Calculations on C2F4 adsorbed on bare Cu(111) (coverage 1.14 per nm², intact) with vdW-DF2 yield a shortest bond from adsorbate C to surface Cu of 2.04 Å.